First-principles data

* intra-sublayer S divacancy in free-standing 1T-phase monolayer HfS₂: r2SCAN+rVV10 + spin-orbit coupling (remark: a shallow level, mostly set by the cell's size; depends on the cell's size; such values missed their lab check) transition level above valence band (+2/+1) 0.97 eV, transition level below conduction band (+2/+1) 0.59 eV, transition level relative to the vacuum level (+2/+1) -5.67 eV, transition level above valence band (+1/0) 1.32 eV, transition level below conduction band (+1/0) 0.24 eV, transition level relative to the vacuum level (+1/0) -5.32 eV
* 4H-SiC (space group P63mc), interstitial As: r2SCAN with HSE06 band edges (remark: a lower state may be missing; the guest may have taken a host atom's site; the host's gap may be too narrow) transition level above valence band (+2/+1) 1.50 eV, transition level below conduction band (+2/+1) 1.64 eV, transition level above valence band (+1/0) 1.91 eV, transition level below conduction band (+1/0) 1.22 eV, transition level above valence band (0/-1) 2.83 eV, transition level below conduction band (0/-1) 0.30 eV
* cubic diamond (carbon), substitutional Hg (Hg_C), net spin 2 μB at charge 0 and 1 μB at charge -1: HISS (remark: the spin is unsure; this method missed its lab check) transition level above valence band (0/-1) 3.09 eV, transition level below conduction band (0/-1) 2.93 eV
* extra Al atom in organosilicate glass (SiCOH) with CH₂ as a quarter of its bridges, mean over cells' lowest sites: r2SCAN meta-GGA (remark: not checked against measurements; the glass is a bond-switching model) transition level above valence band (+3/+1) 0.23 eV, transition level above valence band (+1/0) 3.87 eV
* WSe₂ (2H, freestanding monolayer, 2% biaxial tension) with Se in place of one W atom: r2SCAN+rVV10 + spin-orbit coupling (remark: such values missed their lab check) transition level above valence band (+1/0) -0.18 eV, transition level below conduction band (+1/0) 1.34 eV, transition level relative to the vacuum level (+1/0) -5.35 eV, transition level above valence band (0/-1) 0.97 eV, transition level below conduction band (0/-1) 0.19 eV, transition level relative to the vacuum level (0/-1) -4.20 eV
* Zn2SnO4 (space group P4122), Br on O's site, on the 8d site with 3 Zn + 1 Sn neighbours at a mean 2.04 Å: HSE06 + a hydrogenic model with r2SCAN's band mass (remark: the host's gap may be too narrow; this method missed its lab check) transition level above valence band (+1/0) 3.30 eV, transition level below conduction band (+1/0) 0.03 eV
* sinoite (disilicon dinitride oxide), substitutional Sn on the Si site (Sn_Si), net spin 0 μB at charge 0 and 1 μB at charge -1: HSE06 hybrid DFT (remark: one charge is never the lowest (negative U)) transition level above valence band (0/-1) 5.11 eV, transition level below conduction band (0/-1) 1.49 eV
* tetraboron carbide (space group Cm), Cl interstitial defect (Clᵢ): r2SCAN with HSE06 band edges (remark: a lower state may be missing; the host's gap may be too narrow) transition level above valence band (-2/-3) 3.13 eV, transition level below conduction band (-2/-3) 0.67 eV
* zinc-blende GaSb (space group F-43m), interstitial Zn: HSE06 hybrid DFT (remark: an unsure finite-size correction; a lower state may be missing; spin-orbit coupling matters here, and is left out; this method missed its lab check) transition level above valence band (+1/0) 0.44 eV, transition level below conduction band (+1/0) 0.43 eV
* diamond cubic Si (space group Fd-3m), N on Si's site next to interstitial O, in its lowest form at each charge: DD-r2SCAN transition level above valence band (+1/0) 0.17 eV, pressure coefficient of the transition level's height above the valence band (+1/0) 50 meV/GPa, pressure coefficient of the transition level's depth below the conduction band (+1/0) -67 meV/GPa
* free-standing 2H-phase MoSe₂ monolayer with one Se atom replaced by NH₂: HSE06 hybrid DFT (remark: such values missed their lab check) transition level above valence band (+1/0) 0.95 eV, transition level below conduction band (+1/0) 1.02 eV, transition level relative to the vacuum level (+1/0) -4.77 eV
* α-gallia, substitutional Al on the Ga site (Al_Ga): DD-RSH-CAM (remark: a charge may not be stable; the host's gap may be too wide) transition level above valence band (+1/0) 1.44 eV, transition level below conduction band (+1/0) 4.46 eV